DFT results

Task: estimate the r²SCAN result for a (112)-oriented tetragonal intermetallic HfRhCu2 surface (space group I4/mmm) (outermost layer HfRhCu2, subsurface HfRhCu2).
Answer: surface energy 1.90 J/m²

Q: What does HSE06 give for Be on Ga's site next to a vacancy of Ga in wurtzite GaN (space group P63mc) (remark: Be_Ga–v_Ga(0) can rearrange into a lower defect; Be_Ga–v_Ga can rearrange into a lower defect)?
A: The binding energy (positive if they attract) (Be_Ga(-1) + v_Ga(+1) → Be_Ga–v_Ga(0)) is 0.61 eV.